Calculated properties

Crystal	Symmetry	Theory	Result	lab value
Sr₂CuF₆	Pba2, no. 32	r2SCAN+U	distance between the nearest copper and fluorine atoms 1.89 Å; distance between the nearest strontium and fluorine atoms 2.43 Å	-
rock-salt manganese mononitride	Fm-3m, no. 225	r²SCAN	real permittivity ε′ at 633 nm -8.0; imaginary part of the dielectric constant at a wavelength of 633 nm 10	-
rock-salt SrTe	Fm-3m	r2SCAN+rVV10	E_hull 0.0 meV per atom; cohesive energy 4.26 eV/atom; mass density 4.83 g/cm3; SOC-corrected formation energy -2.032 eV/atom	cohesive energy = 165 kcal/mol, or 3.58 eV per atom, density = 4.83 g/cm³ (rock-salt)
V₅Mo₂Al	I4/mmm, no. 139	r²SCAN	wavelength of the reflectance dip 480 nm; reflectance at the local minimum of the reflection spectrum 54 %	-
CaCo₂ZnGe₂	P-3m1, no. 164	r²SCAN	resistivity × MFP, worst axis 54.3 ×10⁻¹⁶ Ω m²; spin polarization of the current 51 %	-
MgCuIn	Pnma, no. 62	r²SCAN	absolute value of the nuclear quadrupole coupling constant of copper 4.81 MHz; highest zero-field quadrupole resonance frequency of the Cu nuclei 2.52 MHz; EFG tensor eigenvalue V_zz for In 15.1 ×10²¹ V/m²; electric field gradient asymmetry η at the indium nucleus 0.78; absolute value of the nuclear quadrupole coupling constant of indium 282 MHz; highest zero-field quadrupole resonance frequency of the In nuclei 44.6 MHz	-
Ba2SrSnO	Imma	r2SCAN+rVV10	absolute value of the nuclear quadrupole coupling constant of strontium 56.9 MHz; highest zero-field quadrupole resonance frequency of the Sr nuclei 9.49 MHz; EFG tensor eigenvalue V_zz for Sn -5.49 ×10²¹ V/m²; electric field gradient asymmetry η at the tin nucleus 0.05; EFG tensor eigenvalue V_zz for O 2.14 ×10²¹ V/m²; electric field gradient asymmetry η at the oxygen nucleus 0.00	-
Sr₂Pt₃Ge	R-3m, no. 166	r²SCAN	EFG tensor eigenvalue V_zz for Sr 0.51 ×10²¹ V/m²; electric field gradient asymmetry η at the strontium nucleus 0.00; absolute value of the nuclear quadrupole coupling constant of strontium 3.77 MHz; highest zero-field quadrupole resonance frequency of the Sr nuclei 0.628 MHz; EFG tensor eigenvalue V_zz for Ge 3.93 ×10²¹ V/m²; electric field gradient asymmetry η at the germanium nucleus 0.00	-